DFT results

compound, space group, theory, formation energy [eV atom⁻¹], expt.
CaRh2Zn3, "P6/mmm, no. 191", r²SCAN, -0.50, -
B-phase VO2, -, r2SCAN+U, -2.46, "V2O4 (alpha, P21/c): formation enthalpy = -1427.2 kJ/mol (298 K)"